First-principles data

- adsorbed Au monomer on compressively strained Al(111) (3%, biaxial): transition-state theory on PBEsol with r²SCAN+rVV10's prefactor (remark: not checked against measurements) per-path rate constant for hopping in the lowest-barrier direction at 25 °C 3.3e+10 s⁻¹
- individual indium adatom on the surface of monolayer 1T-ZrS2: transition-state theory on r²SCAN+rVV10 (remark: this method missed its lab check on barriers; may depend on the cell and k-mesh; only a scale, as the barrier is under 3 kT) per-path rate constant for hopping in the lowest-barrier direction at 250 °C 8.5e+10 s⁻¹, per-path rate constant for hopping in the lowest-barrier direction at 400 °C 1.5e+11 s⁻¹
- Cr_1 on Re(0001): transition-state theory on RPBE with r²SCAN+rVV10's prefactor (remark: the same calculation in r2SCAN+rVV10 missed its lab check on barriers; functionals disagree on its spin; only a scale, as the barrier is under 3 kT) per-path rate constant for hopping in the lowest-barrier direction at 250 °C 1.7e+11 s⁻¹, per-path rate constant for hopping in the lowest-barrier direction at 400 °C 2.9e+11 s⁻¹
- single Ag atom adsorbed on the Cu(100) surface at a biaxial tensile strain of 3%: transition-state theory on RPBE with r²SCAN+rVV10's prefactor (remark: not checked against measurements) per-path rate constant for hopping in the lowest-barrier direction at 25 °C 1.2e+06 s⁻¹, per-path rate constant for hopping in the lowest-barrier direction at 100 °C 2.3e+07 s⁻¹, per-path rate constant for hopping in the lowest-barrier direction at 250 °C 6.4e+08 s⁻¹, per-path rate constant for hopping in the lowest-barrier direction at 400 °C 4e+09 s⁻¹
- individual silver adatom on the surface of monolayer 1T-HfS2: transition-state theory on PBEsol with r²SCAN+rVV10's prefactor (remark: the same calculation in r2SCAN+rVV10 missed its lab check on barriers) per-path rate constant for hopping in the lowest-barrier direction at 25 °C 5.9e+08 s⁻¹, per-path rate constant for hopping in the lowest-barrier direction at 100 °C 2.8e+09 s⁻¹, per-path rate constant for hopping in the lowest-barrier direction at 250 °C 1.7e+10 s⁻¹, per-path rate constant for hopping in the lowest-barrier direction at 400 °C 4.5e+10 s⁻¹
- Nb_1 on Ta(110): transition-state theory on RPBE with r²SCAN+rVV10's prefactor (remark: the same calculation in r2SCAN+rVV10 missed its lab check on barriers; functionals disagree on its spin) per-path rate constant for hopping in the lowest-barrier direction at 25 °C 49000 s⁻¹, per-path rate constant for hopping in the lowest-barrier direction at 100 °C 1.7e+06 s⁻¹, per-path rate constant for hopping in the lowest-barrier direction at 250 °C 9.9e+07 s⁻¹, per-path rate constant for hopping in the lowest-barrier direction at 400 °C 9.4e+08 s⁻¹
- Au/MgO(100) (single adatom, bare surface): transition-state theory on HSE06//r²SCAN+rVV10 with r²SCAN+rVV10's prefactor (remark: the same calculation in r2SCAN+rVV10 missed its lab check on barriers) per-path rate constant for hopping in the lowest-barrier direction at 25 °C 2.6e+06 s⁻¹, per-path rate constant for hopping in the lowest-barrier direction at 100 °C 3.1e+07 s⁻¹, per-path rate constant for hopping in the lowest-barrier direction at 250 °C 5.2e+08 s⁻¹, per-path rate constant for hopping in the lowest-barrier direction at 400 °C 2.5e+09 s⁻¹
- Hf_1 on Pd(111): transition-state theory on PBEsol (remark: the same calculation in r2SCAN+rVV10 missed its lab check on barriers; only a scale, as the barrier is under 3 kT) per-path rate constant for hopping in the lowest-barrier direction at 250 °C 1.3e+11 s⁻¹, per-path rate constant for hopping in the lowest-barrier direction at 400 °C 2.5e+11 s⁻¹
- a single Mn adatom on Fe(100): transition-state theory on RPBE (remark: the same calculation in r2SCAN+rVV10 missed its lab check on barriers; functionals disagree on its spin; only a scale, as the barrier is under 3 kT) per-path rate constant for hopping in the lowest-barrier direction at 250 °C 1e+11 s⁻¹, per-path rate constant for hopping in the lowest-barrier direction at 400 °C 2e+11 s⁻¹
- single Ru adatom on the Co(0001) surface whose outermost layer is one-quarter Ni: transition-state theory on r²SCAN+rVV10 with RPBE's prefactor (remark: not checked against measurements; the added element's arrangement is assumed; only a scale, as the barrier is under 3 kT) per-path rate constant for hopping in the lowest-barrier direction at 400 °C 1.4e+11 s⁻¹
- single Ni atom adsorbed on the W(110) surface at a biaxial tensile strain of 3%: transition-state theory on RPBE with r²SCAN+rVV10's prefactor (remark: not checked against measurements) per-path rate constant for hopping in the lowest-barrier direction at 25 °C 52000 s⁻¹, per-path rate constant for hopping in the lowest-barrier direction at 100 °C 1.5e+06 s⁻¹, per-path rate constant for hopping in the lowest-barrier direction at 250 °C 6.5e+07 s⁻¹, per-path rate constant for hopping in the lowest-barrier direction at 400 °C 5.3e+08 s⁻¹
- Zr/AlN(10-10) (single adatom, bare surface): transition-state theory on rev-vdW-DF2 with r²SCAN+rVV10's prefactor (remark: the same calculation in r2SCAN+rVV10 missed its lab check on barriers) per-path rate constant for hopping in the lowest-barrier direction at 25 °C 5.4e-05 s⁻¹, per-path rate constant for hopping in the lowest-barrier direction at 100 °C 0.15 s⁻¹, per-path rate constant for hopping in the lowest-barrier direction at 250 °C 1300 s⁻¹, per-path rate constant for hopping in the lowest-barrier direction at 400 °C 200000 s⁻¹
- adsorbed Au monomer on compressively strained Ir(111) (1.5%, biaxial): transition-state theory on r²SCAN+rVV10 (remark: not checked against measurements; only a scale, as the barrier is under 3 kT) per-path rate constant for hopping in the lowest-barrier direction at 400 °C 7.7e+10 s⁻¹
- individual hydrogen adatom on the surface of monolayer 1T-PtS2: transition-state theory on PBEsol (remark: the same calculation in r2SCAN+rVV10 missed its lab check on barriers; the prefactor is assumed, and may be tenfold off) per-path rate constant for hopping in the lowest-barrier direction at 25 °C 63000 s⁻¹, per-path rate constant for hopping in the lowest-barrier direction at 100 °C 3.2e+06 s⁻¹, per-path rate constant for hopping in the lowest-barrier direction at 250 °C 3e+08 s⁻¹, per-path rate constant for hopping in the lowest-barrier direction at 400 °C 4e+09 s⁻¹
- a single Cr adatom on bare TaC(100): transition-state theory on rev-vdW-DF2 with r²SCAN+rVV10's prefactor (remark: the same calculation in r2SCAN+rVV10 missed its lab check on barriers) per-path rate constant for hopping in the lowest-barrier direction at 25 °C 4.9e+06 s⁻¹, per-path rate constant for hopping in the lowest-barrier direction at 100 °C 6e+07 s⁻¹, per-path rate constant for hopping in the lowest-barrier direction at 250 °C 1e+09 s⁻¹, per-path rate constant for hopping in the lowest-barrier direction at 400 °C 5.1e+09 s⁻¹
- Y_1 on Ru(10-10): transition-state theory on r²SCAN+rVV10 with PBEsol's prefactor (remark: this method missed its lab check on barriers; the slab's magnetism may be an artefact; only a scale, as the barrier is under 3 kT) per-path rate constant for hopping in the lowest-barrier direction at 25 °C 5.2e+10 s⁻¹, per-path rate constant for hopping in the lowest-barrier direction at 100 °C 9.3e+10 s⁻¹, per-path rate constant for hopping in the lowest-barrier direction at 250 °C 1.8e+11 s⁻¹, per-path rate constant for hopping in the lowest-barrier direction at 400 °C 2.6e+11 s⁻¹
- lone Ga adatom on bare anatase TiO2(101): transition-state theory on rev-vdW-DF2 with r²SCAN+rVV10's prefactor (remark: the same calculation in r2SCAN+rVV10 missed its lab check on barriers) per-path rate constant for hopping in the lowest-barrier direction at 25 °C 7.4e+07 s⁻¹, per-path rate constant for hopping in the lowest-barrier direction at 100 °C 6.3e+08 s⁻¹, per-path rate constant for hopping in the lowest-barrier direction at 250 °C 7.3e+09 s⁻¹, per-path rate constant for hopping in the lowest-barrier direction at 400 °C 2.8e+10 s⁻¹
- Ir_1 on Au(111): transition-state theory on RPBE with r²SCAN+rVV10's prefactor (remark: the same calculation in r2SCAN+rVV10 missed its lab check on barriers; functionals disagree on its spin) per-path rate constant for hopping in the lowest-barrier direction at 25 °C 2.3e+10 s⁻¹, per-path rate constant for hopping in the lowest-barrier direction at 100 °C 5.7e+10 s⁻¹
- a single Bi adatom on Si(111), with one F on each top Si atom: transition-state theory on rev-vdW-DF2 (remark: the same calculation in r2SCAN+rVV10 missed its lab check on barriers; the adatom is metastable, as it's lower once it enters or rearranges the surface; an idealized termination; the prefactor is assumed, and may be tenfold off; only a scale, as the barrier is under 3 kT) per-path rate constant for hopping in the lowest-barrier direction at 25 °C 3.7e+12 s⁻¹, per-path rate constant for hopping in the lowest-barrier direction at 100 °C 5.2e+12 s⁻¹, per-path rate constant for hopping in the lowest-barrier direction at 250 °C 8.2e+12 s⁻¹, per-path rate constant for hopping in the lowest-barrier direction at 400 °C 1.1e+13 s⁻¹
- a single Cu adatom on one layer of pseudomorphic Ru on Pt(111): transition-state theory on RPBE with PBEsol's prefactor (remark: not checked against measurements; the added element's arrangement is assumed) per-path rate constant for hopping in the lowest-barrier direction at 25 °C 6.2e+09 s⁻¹, per-path rate constant for hopping in the lowest-barrier direction at 100 °C 2.1e+10 s⁻¹, per-path rate constant for hopping in the lowest-barrier direction at 250 °C 8.4e+10 s⁻¹
- Mg_1 on Os(0001): transition-state theory on r²SCAN+rVV10 (remark: this method missed its lab check on barriers; only a scale, as the barrier is under 3 kT) per-path rate constant for hopping in the lowest-barrier direction at 250 °C 2.8e+11 s⁻¹, per-path rate constant for hopping in the lowest-barrier direction at 400 °C 4.7e+11 s⁻¹
- Al_1 on Mo(211): transition-state theory on r²SCAN+rVV10 (remark: this method missed its lab check on barriers; the slab's magnetism may be an artefact) per-path rate constant for hopping in the lowest-barrier direction at 25 °C 100000 s⁻¹, per-path rate constant for hopping in the lowest-barrier direction at 100 °C 3.5e+06 s⁻¹, per-path rate constant for hopping in the lowest-barrier direction at 250 °C 2e+08 s⁻¹, per-path rate constant for hopping in the lowest-barrier direction at 400 °C 1.8e+09 s⁻¹
- lone Ag adatom on the hydroxylated α-Al2O3(0001) surface at a bridging-OH density of 15.3 nm⁻²: transition-state theory on r²SCAN+rVV10 (remark: this method missed its lab check on barriers) per-path rate constant for hopping in the lowest-barrier direction at 25 °C 5.1e+08 s⁻¹, per-path rate constant for hopping in the lowest-barrier direction at 100 °C 2.2e+09 s⁻¹, per-path rate constant for hopping in the lowest-barrier direction at 250 °C 1.1e+10 s⁻¹, per-path rate constant for hopping in the lowest-barrier direction at 400 °C 2.8e+10 s⁻¹
- Ag single adatom on one-layer WS2, 3% biaxial stretch: transition-state theory on rev-vdW-DF2 with r²SCAN+rVV10's prefactor (remark: the same calculation in r2SCAN+rVV10 missed its lab check on barriers; only a scale, as the barrier is under 3 kT) per-path rate constant for hopping in the lowest-barrier direction at 25 °C 9.3e+10 s⁻¹, per-path rate constant for hopping in the lowest-barrier direction at 100 °C 1.4e+11 s⁻¹, per-path rate constant for hopping in the lowest-barrier direction at 250 °C 2.4e+11 s⁻¹, per-path rate constant for hopping in the lowest-barrier direction at 400 °C 3.2e+11 s⁻¹
- isolated Cu adatom on 2 ML of pseudomorphic Co on Rh(111): transition-state theory on r²SCAN+rVV10 with PBEsol's prefactor (remark: not checked against measurements; the search for paths was incomplete; a lower site may have been missed; the adatom is metastable, as it's lower once it enters or rearranges the surface; the added element's arrangement is assumed; only a scale, as the barrier is under 3 kT) per-path rate constant for hopping in the lowest-barrier direction at 250 °C 1.7e+11 s⁻¹, per-path rate constant for hopping in the lowest-barrier direction at 400 °C 3e+11 s⁻¹
- isolated Ti atom adsorbed on graphene at +1.5% biaxial strain: transition-state theory on rev-vdW-DF2 (remark: the same calculation in r2SCAN+rVV10 missed its lab check on barriers; a closer site of lower spin may have been missed; the prefactor is assumed, and may be tenfold off) per-path rate constant for hopping in the lowest-barrier direction at 25 °C 4300 s⁻¹, per-path rate constant for hopping in the lowest-barrier direction at 100 °C 370000 s⁻¹, per-path rate constant for hopping in the lowest-barrier direction at 250 °C 6.5e+07 s⁻¹, per-path rate constant for hopping in the lowest-barrier direction at 400 °C 1.2e+09 s⁻¹
- Sb_1 on Ni(100): transition-state theory on RPBE (remark: the same calculation in r2SCAN+rVV10 missed its lab check on barriers) per-path rate constant for hopping in the lowest-barrier direction at 25 °C 1.2 s⁻¹, per-path rate constant for hopping in the lowest-barrier direction at 100 °C 350 s⁻¹, per-path rate constant for hopping in the lowest-barrier direction at 250 °C 230000 s⁻¹, per-path rate constant for hopping in the lowest-barrier direction at 400 °C 8.5e+06 s⁻¹
- single Pb atom adsorbed on monolayer MoSe2: transition-state theory on HSE06//r²SCAN+rVV10 (remark: the same calculation in r2SCAN+rVV10 missed its lab check on barriers; the prefactor is assumed, and may be tenfold off) per-path rate constant for hopping in the lowest-barrier direction at 25 °C 1.9e+10 s⁻¹, per-path rate constant for hopping in the lowest-barrier direction at 100 °C 7.6e+10 s⁻¹, per-path rate constant for hopping in the lowest-barrier direction at 250 °C 4e+11 s⁻¹
- H/TiC(100) (single adatom, bare surface): transition-state theory on r²SCAN+rVV10 (remark: this method missed its lab check on barriers) per-path rate constant for hopping in the lowest-barrier direction at 25 °C 2e-06 s⁻¹, per-path rate constant for hopping in the lowest-barrier direction at 100 °C 0.0076 s⁻¹, per-path rate constant for hopping in the lowest-barrier direction at 250 °C 89 s⁻¹, per-path rate constant for hopping in the lowest-barrier direction at 400 °C 16000 s⁻¹
- Sb_1 on Hf(0001): transition-state theory on r²SCAN+rVV10 with PBEsol's prefactor (remark: this method missed its lab check on barriers; the slab's magnetism may be an artefact; only a scale, as the barrier is under 3 kT) per-path rate constant for hopping in the lowest-barrier direction at 250 °C 1.5e+11 s⁻¹, per-path rate constant for hopping in the lowest-barrier direction at 400 °C 2.4e+11 s⁻¹
- adsorbed W monomer on compressively strained Ag(111) (1.5%, biaxial): transition-state theory on r²SCAN+rVV10 (remark: not checked against measurements; only a scale, as the barrier is under 3 kT) per-path rate constant for hopping in the lowest-barrier direction at 25 °C 2.8e+11 s⁻¹, per-path rate constant for hopping in the lowest-barrier direction at 100 °C 3.6e+11 s⁻¹, per-path rate constant for hopping in the lowest-barrier direction at 250 °C 4.9e+11 s⁻¹, per-path rate constant for hopping in the lowest-barrier direction at 400 °C 5.7e+11 s⁻¹
- a single Pt adatom on monolayer MoS2 under 1.5% of biaxial tension: transition-state theory on PBEsol with r²SCAN+rVV10's prefactor (remark: the same calculation in r2SCAN+rVV10 missed its lab check on barriers) per-path rate constant for hopping in the lowest-barrier direction at 25 °C 1.5 s⁻¹, per-path rate constant for hopping in the lowest-barrier direction at 100 °C 430 s⁻¹, per-path rate constant for hopping in the lowest-barrier direction at 250 °C 280000 s⁻¹, per-path rate constant for hopping in the lowest-barrier direction at 400 °C 1e+07 s⁻¹